First-principles data

* SnO2 [P63/mmc]: r2SCAN meta-GGA (remark: doubtful) hole conductivity effective mass (directional harmonic mean) 3.512 m_0
* Mo2SSeTe2 [C2/m]: mBEEF hole conductivity effective mass (directional harmonic mean) 1.256 m_0
* BaMgO2 [P4/nmm, No. 129]: DFT (PBEsol) (remark: doubtful) hole conductivity effective mass (directional harmonic mean) 1.498 m_0
* Fr2NaAgS2 [C2/m]: r2SCAN+rVV10 hole conductivity effective mass (directional harmonic mean) 1.225 m_0
* La2CoAlO6 [R-3, No. 148]: DFT (PBEsol) hole conductivity effective mass (directional harmonic mean) 3.200 m_0, VRH shear modulus G 59.91 GPa, isotropic Young's modulus in the Voigt–Reuss–Hill (VRH) scheme 163.3 GPa, single-crystal elastic constant C11 277.6 GPa, single-crystal elastic constant C12 177.5 GPa
* ordered GaSe0.5S0.5 [Imm2, No. 44], two-dimensional crystal, 2 layers: rev-vdW-DF2 hole conductivity effective mass (directional harmonic mean) 2.675 m_0
* As2OSeS [C2/m, No. 12]: r2SCAN+D3(BJ) hole conductivity effective mass (directional harmonic mean) 0.618 m_0
* ordered InSe0.5S0.5 [P2/m, No. 10]: r2SCAN meta-GGA hole conductivity effective mass (directional harmonic mean) 0.335 m_0
* Cs3RbPb4Br12 [Im-3m, No. 229]: DFT (PBEsol) hole conductivity effective mass (directional harmonic mean) 0.134 m_0
* Pb6STe5 [P-3m1, No. 164]: vdW-DF-cx hole conductivity effective mass (directional harmonic mean) 0.130 m_0
* LaH2Cl [R-3m, No. 166], two-dimensional crystal, 2 layers: r2SCAN+D3(BJ) hole conductivity effective mass (directional harmonic mean) 0.346 m_0
* Mg2Ga2S2Se3 [P-3m1, No. 164], two-dimensional crystal, 2 layers: DFT-LDA hole conductivity effective mass (directional harmonic mean) 0.355 m_0
* Mg2GeO4 [R-3]: PBEsol+D3(BJ) (remark: doubtful) hole conductivity effective mass (directional harmonic mean) 3.528 m_0
* ordered In0.5Al0.5Cl3 [C2, No. 5]: r2SCAN+D3(BJ) hole conductivity effective mass (directional harmonic mean) 2.143 m_0
* FrRuF6 [R-3m, No. 166]: r2SCAN+D3(BJ) (remark: doubtful) hole conductivity effective mass (directional harmonic mean) 8.177 m_0
* Pt2SSe2Te [P2_1, No. 4]: rVV10 (remark: doubtful) hole conductivity effective mass (directional harmonic mean) 0.822 m_0
* Li3BiO4 [I-43m]: HSE06 hybrid DFT hole conductivity effective mass (directional harmonic mean) 2.110 m_0
* CaZnSi2N4 [I-4, No. 82]: DFT (PBEsol) (remark: doubtful) hole conductivity effective mass (directional harmonic mean) 3.065 m_0
* Cd6Zn6S9Te2Se [P31m, No. 157]: DFT (PBEsol) hole conductivity effective mass (directional harmonic mean) 0.276 m_0, mixing energy relative to Cd2Zn2S3Se and Cd2Zn2S3Te in the P3m1 structure -1.589 meV per atom
* Cs2HgTe2 [Ibam]: PBEsol+D3 (remark: doubtful) hole conductivity effective mass (directional harmonic mean) 1.005 m_0
* CoTeMoO6 [P2_12_12, No. 18], two-dimensional crystal, 2 layers: rVV10 (remark: not the ground state) hole conductivity effective mass (directional harmonic mean) 8.367 m_0, max. atomic spin moment ms 2.558 μB
* Na2LaYTe3S [Pm, No. 6]: r2SCAN meta-GGA hole conductivity effective mass (directional harmonic mean) 0.503 m_0, mixing energy relative to Na2LaYS4 and Na2LaYTe4 in the P2/m structure 37.57 meV per atom
* K2CdSnS4 [I-4]: r2SCAN meta-GGA hole conductivity effective mass (directional harmonic mean) 0.889 m_0
* Cu4C4N4TeSeS2 [Cm]: r2SCAN+SOC hole conductivity effective mass (directional harmonic mean) 0.573 m_0
* Ba6Au3As2P [Immm, No. 71]: AM05 (remark: doubtful) hole conductivity effective mass (directional harmonic mean) 0.295 m_0
* K2SBr5Cl [I4mm, No. 107]: PBEsol+D3(BJ) (remark: doubtful) hole conductivity effective mass (directional harmonic mean) 0.805 m_0
* Zn3CdSi4As8 [C2, No. 5]: DFT (PBEsol) hole conductivity effective mass (directional harmonic mean) 0.148 m_0, mixing energy relative to ZnSiAs2 and CdSiAs2 in the I-42d structure 7.971 meV per atom
* BaTa2O6 [C2/m]: DFT-LDA hole conductivity effective mass (directional harmonic mean) 1.314 m_0
* Mg4Ti2SiGeN8 [Pm, No. 6]: MN15-L hole conductivity effective mass (directional harmonic mean) 1.569 m_0
* ordered GaTe0.5S0.5 [C2/m, No. 12]: PBEsol+D3(BJ) hole conductivity effective mass (directional harmonic mean) 0.306 m_0
* YSc2InN4 [P2/m, No. 10]: TASK hole conductivity effective mass (directional harmonic mean) 0.474 m_0
* Cd2AlIn3O8 [R-3m, No. 166]: DFT (PBEsol) (remark: doubtful) hole conductivity effective mass (directional harmonic mean) 1.482 m_0